Computed values

r²SCAN+rVV10 run on CF4 (C2/c) finished: D_calc = 2.47 g/cm³, E_hull (compound itself excluded from the hull) = -1143 meV per atom, crystal binding energy relative to isolated atoms = 4.25 eV per atom
r2SCAN meta-GGA run on Mn2Co3Si (P63/mmc), (10-10) surface finished: specific surface energy = 2.29 J/m²
r2SCAN meta-GGA run on rhombohedral VFeCo4Ga2 (R-3m) (remark: the magnetic order is undecided) finished: maximum atomic magnetic moment μ_max = 3.08 μ_B, magnetisation μ0M = 0.00 T, absolute spin polarisation at the Fermi level = 0.00 %, energy of the lowest non-ferromagnetic order relative to the ferromagnetic state = -1 meV per magnetic atom
DFT-LDA run on tetragonal PrTiGe (P4/nmm) finished: K0 = 83 GPa
the RPA on formation and cohesion (on r²SCAN's orbitals) run on rhombohedral YMoN3 (R3c) finished: RPA energy of formation ΔEf = -0.87 eV per atom, cohesive energy E_coh from ACFDT-RPA = 5.86 eV per atom
r2SCAN meta-GGA run on hexagonal Ti3V2Ge3 (P6_3/mcm) finished: average volume per atom = 15.1 A^3/atom
r2SCAN meta-GGA run on hexagonal HoNiAl(20-21) (P-62m), spin polarisation off finished: specific surface energy = 1.52 J/m²
r²SCAN+DMFT at 600 K with a fixed double counting, paramagnetic run on tetragonal Ti2CN (P4/mmm) finished: DMFT gap in the paramagnetic phase = 0.0 eV, mass renormalisation factor within DMFT = 1.11, maximum instantaneous local moment along a single axis (DMFT) = 1.46 μ_B, maximum persistent local moment μ_loc (one Cartesian component, paramagnetic DMFT) = 0.03 μ_B